{"formula": "Ti2NbMoSe8", "sg": "Cm", "xc": "rVV10", "ΔEf [eV atom⁻¹]": -0.8}
{"formula": "CuCo4", "sg": "I4/m", "xc": "BEEF-vdW", "net spin moment [μB/atom]": 1.3}
{"formula": "AgCu2AsSe4", "sg": "I-42m", "case": "on the lattice of AgCu2SbSe4", "xc": "SevenNet-l3i5 (machine-learned potential)", "modulus of rigidity (Hill average) [GPa]": 12.35, "polycrystalline Young's modulus (Hill) [GPa]": 33.74, "elastic stiffness coefficient c11 [GPa]": 55.00, "elastic stiffness coefficient c12 [GPa]": 37.77, "elastic stiffness coefficient c13 [GPa]": 35.33, "elastic stiffness coefficient c33 [GPa]": 52.79}
{"formula": "Re3Ir", "sg": "Pm-3m", "case": "constrained to the Mn3Ir lattice", "xc": "LDA", "computed E_gap [eV]": 0.0}
{"formula": "AgCuIn2S4", "sg": "Ama2", "xc": "r²SCAN", "density ρ [g/cc]": 4.819, "average nearest-neighbor distance ⟨dNN⟩ [Å]": 2.394, "lattice parameter a [Å]": 8.023, "unit cell dimension b [Å]": 8.021, "c lattice constant [Å]": 11.34}
{"formula": "Sc4RuPd2Zn", "sg": "R-3m", "xc": "GGA-PBEsol", "bulk modulus B0 [GPa]": 118}
{"formula": "thortveitite-type manganese pyrophosphate", "xc": "HSE06+BSE", "binding energy of the lowest zero-momentum exciton [eV]": 0.914, "n(589 nm) with excitonic effects": 1.708, "experiment": "refractive index 1.695 (at 589 nm)"}
{"formula": "Sr2ZrO2Se2", "sg": "I4/mmm", "xc": "GGA-PBEsol", "elastic stiffness coefficient c13 [GPa]": 25.59, "elastic stiffness coefficient c33 [GPa]": 106.1, "elastic stiffness coefficient c44 [GPa]": 31.67, "median photon energy of the optical transitions [eV]": 5.625, "Poisson's ratio (Voigt–Reuss–Hill average)": 0.237, "polycrystalline P-wave velocity [km/s]": 5.199}